Calculated properties

| Compound | Case | Theory | Remark | log10 of the ZPE-corrected reverse rate constant in s⁻¹ at 125 °C | log10 of the ZPE-corrected reverse rate constant in s⁻¹ at 400 °C |
|---|---|---|---|---|---|
| SiO₂ on fully strained Si₀.₇₅Ge₀.₂₅(001) (a_∥ = a_Si) | Si dangling bond (backed by two Si and one Ge, a centre of the Pb family) near the interface, 0.9 Å into the Si0.75Ge0.25 from interface 1, total charge -1, reaction: Si-H + H in a bond of the channel → bare Si + H2 | HSE06 + transition-state theory with a kT/h prefactor | one path at one site in one model; the bonds that change differ from those named; the products have a lower arrangement; this method missed its lab check | 4.0 | 7.9 |
| normal Hf-O bond near the interface of a-HfO₂ on a-InGa₃Zn₂O₈ | 3.0 Å into the amorphous HfO2 from interface 1, total charge 0, reaction: Hf-O + H2O → Hf-OH + H-O | r2SCAN+rVV10 + transition-state theory with a kT/h prefactor | one path at one site in one model; a route with other bond changes is lower; may include a change elsewhere in the stack; the products have a lower arrangement; not checked against measurements | 2.7 | 7.1 |
| a Si dangling bond (backed by two Si and one O) near the interface of HfO2/SiO2 on Si(001) | 0.5 Å into the Si from interface 4, the lower (001) face of Si against SiO2, total charge 0, reaction: Si-H + H2O → Si-OH + H2 | r2SCAN+rVV10 + transition-state theory with a kT/h prefactor | one path at one site in one model; more than one step, with one saddle converged; the products have a lower arrangement; not checked against measurements | -4.5 | 2.9 |
| near-interfacial V_O in an amorphous HfO₂/InGaZn₄O₇ bilayer, both layers amorphous | 1.8 Å into the amorphous InGaZn4O7 from interface 1, total charge +1, reaction: H in the O vacancy → the vacancy + H on a nearby anion | HSE06 + transition-state theory with a kT/h prefactor | one path at one site in one model; more than one step, with one saddle converged; the products have a lower arrangement; not checked against measurements | 2.7 | 7.1 |
| regular network O atom close to the interface of amorphous HfO₂ on amorphous In₃GaZn₂O₈ | 2.8 Å into the amorphous In3GaZn2O8 from interface 2, total charge +1, reaction: O-H → H on another O, sought towards the channel's middle | HISS + transition-state theory with a kT/h prefactor | one path at one site in one model; the products have a lower arrangement; not checked against measurements | 8.4 | 10.5 |
| an N vacancy near the interface of Si3N4 on Si(001) | 0.3 Å into the amorphous Si3N4 from interface 1, total charge +1, reaction: among the atoms of the N vacancy + H2, a step that breaks H-H and forms Si-H, Si-N and Si-H | HISS + transition-state theory with a kT/h prefactor | one path at one site in one model; a more direct path may be much lower; not checked against measurements | -18.7 | -5.5 |
| an N vacancy near the interface of Si3N4 on the polar faces of Al0.25Ga0.75N | 1.4 Å into the Al0.25Ga0.75N from interface 1, the metal face, (0001), of Al0.25Ga0.75N against Si3N4, total charge +2, reaction: H in the N vacancy → the vacancy + H on a nearby anion | HSE06 + transition-state theory with a kT/h prefactor | one path at one site in one model; the products have a lower arrangement; not checked against measurements | -0.5 | 5.2 |
| threefold-coordinated Si atom bonded to two N and one O, close to the Si₄O₅N₂/Si(001) interface | 4.1 Å into the amorphous Si4O5N2 from interface 1, total charge 0, reaction: Si-Cl + H2O → Si-OH + HCl | HISS + transition-state theory with a kT/h prefactor | one path at one site in one model; an end point may not be fully relaxed; not checked against measurements | 1.6 | 6.4 |
| near-interfacial V_O in an amorphous Al₂O₃/InGa₃Zn₂O₈ bilayer, both layers amorphous | 2.6 Å into the amorphous InGa3Zn2O8 from interface 1, total charge +1, reaction: H in the O vacancy → the vacancy + H on a nearby anion | r2SCAN + transition-state theory with a kT/h prefactor | one path at one site in one model; the products have a lower arrangement; not checked against measurements | 5.2 | 8.6 |
| regular network O atom close to the interface of amorphous Al₂O₃ on amorphous InGaZnO₄ | 3.2 Å into the amorphous Al2O3 from interface 1, total charge +1, reaction: O-H → H on another O, sought towards the channel's middle | HSE06 + transition-state theory with a kT/h prefactor | one path at one site in one model; the products have a lower arrangement; not checked against measurements | 5.5 | 8.8 |
| near-interfacial V_O in an amorphous ZrO₂/Al₂O₃ bilayer, both layers amorphous | 1.9 Å into the amorphous Al2O3 from interface 1, total charge +1, reaction: H in the O vacancy → the vacancy + H on a nearby anion | HISS + transition-state theory with a kT/h prefactor | one path at one site in one model; the products have a lower arrangement; not checked against measurements | -1.8 | 4.4 |
| an O vacancy near the interface of amorphous SiO2 on amorphous InGaZnO4 (model 2) | 6.4 Å into the amorphous InGaZnO4 from interface 2, total charge 0, reaction: the O vacancy + H2 → 2 H on its cations | r2SCAN+rVV10 + transition-state theory with a kT/h prefactor | one path at one site in one model; not checked against measurements | -0.8 | 5.0 |
| regular O atom near the interface between a-Al₂O₃ and the bixbyite-structure In₂O₃(001) beneath it | 5.1 Å into the amorphous Al2O3 from interface 2, total charge +1, reaction: O-H → H on another O, sought towards the channel's middle | r2SCAN + transition-state theory with a kT/h prefactor | one path at one site in one model; not checked against measurements | 9.9 | 11.4 |
| near-interfacial V_O in an amorphous Al₂O₃/In₃GaZn₂O₈ bilayer, both layers amorphous | 1.4 Å into the amorphous Al2O3 from interface 2, total charge +1, reaction: H in the O vacancy → the vacancy + H on a nearby anion | HSE06 + transition-state theory with a kT/h prefactor | one path at one site in one model; the products have a lower arrangement; not checked against measurements | 5.4 | 8.7 |
| Ge2Si≡Si• center near the interface of HfO₂/SiO₂ with Si₀.₇₅Ge₀.₂₅(001) coherently strained to Si | 0.6 Å into the Si0.75Ge0.25 from interface 4, the lower (001) face of Si0.75Ge0.25 against SiO2, total charge 0, reaction: Si-H + HF → Si-F + H2 | RPBE + transition-state theory with a kT/h prefactor | one path at one site in one model; the products have a lower arrangement; not checked against measurements | -7.8 | 0.9 |
| dangling bond on a silicon atom with two Si and one O nearest neighbors, in the vicinity of the SiO₂/Si(001) interface | 1.2 Å into the Si from interface 1, total charge 0, reaction: Si• + H2S → Si-SH + H | r2SCAN + transition-state theory with a kT/h prefactor | one path at one site in one model; the bonds that change differ from those named; the released atom ends up bonded, not free; not checked against measurements | 1.2 | 6.2 |